Simulation summary

When oxygen interstitial close to the amorphous Al<sub>2</sub>O<sub>3</sub>/amorphous InGaZn<sub>4</sub>O<sub>7</sub> interface (in Al<sub>2</sub>O<sub>3</sub> (amorphous), d = 1.4 Å from interface 2, bonded neighbours 2 Al + 1 In and 2 Al + 1 In in charge states +1 and -2, respectively) is calculated with HSE (remark: one site in one model; the glass itself may hold the carrier; the defect moves or rebonds away from this site; this method missed its lab check), the defect level (+1/0) above E<sub>V</sub> of a-InGaZn<sub>4</sub>O<sub>7</sub> is 0.85 eV, the depth of the (+1/0) defect level below the conduction band edge of amorphous InGaZn<sub>4</sub>O<sub>7</sub> is 1.62 eV, the defect level (+1/0) above E<sub>V</sub> of a-Al<sub>2</sub>O<sub>3</sub> is 0.87 eV and the depth of the (+1/0) defect level below the conduction band edge of amorphous Al<sub>2</sub>O<sub>3</sub> is 4.57 eV.
When O-site N near the a-HfO<sub>2</sub>/a-InGaZn<sub>4</sub>O<sub>7</sub> interface (6.7 Å into the a-InGaZn<sub>4</sub>O<sub>7</sub> from interface 1) is calculated with HSE (remark: one site in one model; the glass itself may hold the carrier; includes a wider rearrangement of the stack; this method missed its lab check), the defect level (+2/+1) above E<sub>V</sub> of a-InGaZn<sub>4</sub>O<sub>7</sub> is 1.60 eV, the defect level (+2/0) above E<sub>V</sub> of a-InGaZn<sub>4</sub>O<sub>7</sub> is 1.72 eV and the defect level (+1/-1) above E<sub>V</sub> of a-InGaZn<sub>4</sub>O<sub>7</sub> is 1.70 eV.